First-principles data

At the LDA level, an ultrathin sheet of In₃GaSe₃S (strained -0.75% along both in-plane axes) shows a mean electron effective mass of 0.18 electron masses. At the rev-vdW-DF2 level, gamma-GaSe (ε_biax = -1.2% in the (0001) plane) shows a mean electron effective mass of 0.11 electron masses. When unstrained GaSe (phase not stated) is measured, the electron mass is 0.17 m_e (in the basal plane, direct-gap conduction band minimum). At the r2SCAN level, Nb₂WCN₂ (Pm) shows a density of states within about 0.2 eV of the Fermi level of 0.172 states/eV per atom. According to PBE+D2, RbInCuN₂ (P-4m2) has a calculated band gap of 0.00 eV. At the r2SCAN level, In₂ScGaO₆ (P-6m2) shows a formation energy of -2.36 eV per atom. According to PBEsol, CdZn₂O₃ (Cm) (ε_biax = +3.6% in the (001) plane) has a lattice constant a of 17.98 Å, a lattice constant b of 3.434 Å, a lattice constant c of 5.688 Å, a density of 5.881 g/cm³, a mean distance to the nearest neighbour of 2.018 Å and a shortest distance from O to its first shell of neighbours of 1.946 Å. According to PBE, rhodochrosite (MnCO₃) (-3% biaxial strain parallel to (0001), zero out-of-plane strain) has a largest spin moment on one atom of 4.447 μB, an energy relative to the unstrained cell of 18.92 meV/atom and a mean in-plane stress, positive in tension of -9.585 GPa. When unstrained MnCO3 (calcite, R-3c) is measured, the ordered moment is 5 μB (for Mn). According to TPSS, ordered GeS₀.₅Te₀.₅ (Cm) (-2.4% [100] uniaxial strain) has a calculated band gap of 0.74 eV. According to PBEsol, ordered TiSi₀.₅Ge₀.₅ (Pmmm) (+1.5% biaxial strain parallel to (001), zero out-of-plane strain) has a density of states within about 0.2 eV of the Fermi level of 0.587 states/eV per atom and a mean in-plane stress, positive in tension of 5.032 GPa. According to optB88-vdW, ordered WS₀.₅Se₁.₅ (P2/m) (ε_biax = +2% in the (001) plane) has a calculated smallest direct gap of 1.281 eV. According to rev-vdW-DF2, Cr2OTeI2 (Pmm2) has a density of states within about 0.2 eV of the Fermi level of 0.610 states/eV per atom, a spin polarisation near the Fermi level of 90.97 % and a largest spin moment on one atom of 3.320 μB. At the PBE level, FePt₄Ni₃ (P4mm) shows a formation energy of -0.10 eV per atom. According to PBEsol, an ultrathin sheet of GeBi₂Te₄ (uniaxial ε = +1% along the shortest lattice translation) (remark: doubtful: the gap is so narrow that the bands may be inverted) has a hole mass (harmonic mean over directions) of 0.486 m_e. According to vdW-DF-C09, Ni4B3 (C2/c) (-1% biaxial strain in the (100) plane) has a calculated band gap of 0.00 eV. According to PW91, half-Heusler TiNiGe (F-43m) has a mean electron effective mass of 0.86 electron masses. At the LDA level, ordered Nb₀.₅Ta₀.₅N (P-6m2) shows a density of 12.17 g/cm³, a mean distance to the nearest neighbour of 2.183 Å, a lattice constant a of 2.939 Å, a lattice constant c of 5.506 Å and a mean distance from the Nb site to its 6 nearest neighbours of 2.189 Å. At the revPBE+D3 level, Bi₂Sb₂SeTe₅ (Cm) (remark: doubtful: the gap is so narrow that the bands may be crossed or inverted) shows a calculated smallest direct gap of 0.114 eV. At the PBE level, Sc₄YAlN₆ (C2/m) shows a mean distance from the Y site to its 6 nearest neighbours of 2.330 Å. According to PBE0, SeI₂ (P4₂/mnm) has a calculated smallest direct gap of 2.409 eV. At the LDA level, ScIn₂AlO₆ (Cm) (ε_biax = +1% in the (010) plane) shows a longest distance from Sc to its first shell of neighbours of 2.188 Å and a strain normal to the (010) plane of -0.673 %. At the PBE level, Ni₄MnC₂P (I4/mcm) shows a net magnetic moment of 0.35 μB per atom. According to PET-OMat-S (machine-learned potential), a sheet of InS has a mean in-plane Young's modulus of the sheet of 50.01 N/m. According to RPBE, SiO₂ (Pccn) (+1.6% biaxial strain parallel to (100), zero out-of-plane strain) has a calculated band gap of 5.64 eV. Measurements on unstrained SiO2 (amorphous, fused silica) find a band gap of 9.0 eV (298 K). At the PET-OMat-S (machine-learned potential) level, IrNi₂Si₆ (P-3m1) shows a lowest optical phonon at the zone centre (negative if imaginary) of 65.01 cm⁻¹.